First-principles data

| compound | space group | case | functional | valence band maximum below the vacuum level [eV] | measured |
|---|---|---|---|---|---|
| rock-salt ZnO | Fm-3m | (0 0 1)-oriented surface, 8.5 Å film | DFT-PBEsol | 5.19 | ZnO (P63mc): ionisation energy 7.82 eV (photothreshold) |